{"formula": "4H-SiC", "case": "Pt_i diffusion, q = +2", "xc": "RPA+ on HSE06's orbitals", "remark": "this method missed its lab check", "migration barrier in the (0 0 1) plane [eV]": 1.88}
{"formula": "AlAs", "case": "interstitial vanadium diffusion, q = +2, unpaired electrons: 3", "xc": "RPA+ on HSE06's orbitals", "three-dimensional diffusion barrier [eV]": 1.80}